| Crystal | Symmetry | Theory | Result |
|---|---|---|---|
| La4Ti3O8S4 | C2 | DFT (r2SCAN) | nearest neighbours (Ti–O) 1.77 Å; nearest neighbours (Ti–S) 2.34 Å; nearest neighbours (La–O) 2.49 Å; nearest neighbours (La–S) 2.88 Å |
| SrHoAgTe3 | P21/m | r²SCAN+rVV10 | nearest neighbours (Ag–Te) 2.82 Å; nearest neighbours (Ho–Te) 3.03 Å; nearest neighbours (Sr–Te) 3.33 Å |
| SrRhIrGe2 | P4/nmm | DFT (r2SCAN) | nearest neighbours (Rh–Ge) 2.49 Å; nearest neighbours (Ir–Ge) 2.51 Å; nearest neighbours (Sr–Ir) 3.30 Å |
| Tl3Sc2PuS6 | C2/m | DFT (r2SCAN) | nearest neighbours (Sc–S) 2.61 Å; nearest neighbours (Pu–S) 2.78 Å; nearest neighbours (Tl–S) 3.14 Å |
| TaV3Mo6 | P-1 | DFT (r2SCAN) | nearest neighbours (V–Mo) 2.58 Å; nearest neighbours (V–V) 2.63 Å; nearest neighbours (Mo–Mo) 2.64 Å; nearest neighbours (Ta–V) 2.71 Å |
| CrCo5Ga4 | P4/mmm | DFT (r2SCAN) | nearest neighbours (Co–Ga) 2.46 Å; nearest neighbours (Cr–Co) 2.46 Å |
| KTmSnCl6 | P312 | r²SCAN+rVV10 | nearest neighbours (Tm–Cl) 2.60 Å; nearest neighbours (Sn–Cl) 2.83 Å; nearest neighbours (K–Cl) 3.10 Å |
| Mg5Au2Ga | Pbam | DFT (r2SCAN) | nearest neighbours (Mg–Ga) 2.74 Å; nearest neighbours (Mg–Au) 2.79 Å |
| Tl2TcBr5Cl | I4mm | r²SCAN+rVV10 | nearest neighbours (Tc–Cl) 2.35 Å; nearest neighbours (Tc–Br) 2.49 Å; nearest neighbours (Tl–Br) 3.57 Å |
| Mn2Pd3Au4 | C2/m | DFT (r2SCAN) | nearest neighbours (Mn–Pd) 2.73 Å; nearest neighbours (Mn–Au) 2.76 Å |
| KVO2(IO3)2·H2O | P212121 | DFT (r2SCAN) | nearest neighbours (H–O) 0.98 Å; nearest neighbours (V–O) 1.61 Å; nearest neighbours (I–O) 1.79 Å; nearest neighbours (K–O) 2.75 Å |
| Ba2Au2HgH6 | C2/m | DFT (r2SCAN) | nearest neighbours (Au–H) 1.66 Å; nearest neighbours (Ba–H) 2.75 Å; nearest neighbours (Hg–H) 2.78 Å |
| Y2Pt4Al5 | Fmmm | DFT (r2SCAN) | nearest neighbours (Pt–Al) 2.50 Å; nearest neighbours (Y–Pt) 3.07 Å |
| BaCaCo2F8 | P-1 | r²SCAN+U | nearest neighbours (Co–F) 1.96 Å; nearest neighbours (Ca–F) 2.29 Å; nearest neighbours (Ba–F) 2.55 Å |
| Ru3CuGa4 | Pmmm | DFT (r2SCAN) | nearest neighbours (Ru–Ga) 2.49 Å; nearest neighbours (Cu–Ga) 2.57 Å |
| Ta6Si5 | Ibam | DFT (r2SCAN) | nearest neighbours (Ta–Si) 2.47 Å; nearest neighbours (Si–Si) 2.50 Å |
| ordered Hf0.75Zr0.25Ru | Pmmm | DFT (r2SCAN) | nearest neighbours (Hf–Ru) 2.79 Å; nearest neighbours (Zr–Ru) 2.80 Å |
| Co2FePaO6 | R3 | r²SCAN+U | nearest neighbours (Co–O) 2.00 Å; nearest neighbours (Fe–O) 2.00 Å; nearest neighbours (Pa–O) 2.15 Å |
| CaYMg2 | P4/mmm | DFT (r2SCAN) | nearest neighbours (Y–Mg) 3.30 Å; nearest neighbours (Ca–Mg) 3.44 Å |
| Rh2IrInB | P4/mmm | DFT (r2SCAN) | nearest neighbours (Ir–B) 2.06 Å; nearest neighbours (Rh–B) 2.06 Å; nearest neighbours (Rh–In) 2.91 Å |
| Cu2Ag7 | I4/mmm | DFT (r2SCAN) | nearest neighbours (Cu–Ag) 2.68 Å; nearest neighbours (Ag–Ag) 2.89 Å |
| AgTeSe4 | P2/c | r²SCAN+rVV10 | nearest neighbours (Se–Se) 2.33 Å; nearest neighbours (Ag–Se) 2.64 Å; nearest neighbours (Te–Se) 2.78 Å |
| TiTaNb2 | P4/mmm | DFT (r2SCAN) | nearest neighbours (Ta–Nb) 2.85 Å; nearest neighbours (Ti–Nb) 2.85 Å |
| Ho6FeSb2 | P-62m | r²SCAN+rVV10 | nearest neighbours (Ho–Fe) 2.82 Å; nearest neighbours (Ho–Sb) 3.17 Å |
| Na2ThGeSe4 | P2/m | r²SCAN+rVV10 | nearest neighbours (Ge–Se) 2.85 Å; nearest neighbours (Th–Se) 2.87 Å; nearest neighbours (Na–Se) 3.00 Å |
| C30H41KO6Si | R3m | r²SCAN+rVV10 | nearest neighbours (H–C) 1.08 Å; nearest neighbours (C–C) 1.39 Å; nearest neighbours (C–O) 1.42 Å; nearest neighbours (H–Si) 1.58 Å; nearest neighbours (K–H) 2.66 Å |
| Y2Ag2Sn | P4/mbm | DFT (r2SCAN) | nearest neighbours (Ag–Ag) 2.76 Å; nearest neighbours (Y–Ag) 2.97 Å; nearest neighbours (Ag–Sn) 3.07 Å |
| Ca2ZnP2 | P63/mmc | DFT (r2SCAN) | nearest neighbours (Zn–P) 2.38 Å; nearest neighbours (Ca–P) 2.79 Å |
| Ta3Mo8 | C2/m | DFT (r2SCAN) | nearest neighbours (Mo–Mo) 2.67 Å; nearest neighbours (Ta–Mo) 2.75 Å |
| PdAgZn14 | P4/mmm | DFT (r2SCAN) | nearest neighbours (Zn–Zn) 2.67 Å; nearest neighbours (Ag–Zn) 2.72 Å; nearest neighbours (Pd–Zn) 2.72 Å |
| Rb4IBr2Cl | Imma | r²SCAN+rVV10 | nearest neighbours (Rb–Br) 3.37 Å; nearest neighbours (Rb–Cl) 3.39 Å; nearest neighbours (Rb–I) 3.53 Å |
| Cs3Gd2Br9 | R-3c | r²SCAN+rVV10 | nearest neighbours (Gd–Br) 2.73 Å; nearest neighbours (Cs–Br) 3.81 Å |